| compound | space group | method | result |
|---|---|---|---|
| Ba$_2$MgRhO$_6$ | Fm-3m | r2SCAN | minimum rhodium–oxygen bond distance d$_{min}$ 1.94 Å; minimum magnesium–oxygen bond distance d$_{min}$ 2.10 Å; minimum barium–oxygen bond distance d$_{min}$ 2.85 Å |
| lanthanum copper oxysulfide | P4/nmm | r2SCAN | minimum lanthanum–oxygen bond distance d$_{min}$ 2.36 Å; minimum copper–sulfur bond distance d$_{min}$ 2.40 Å |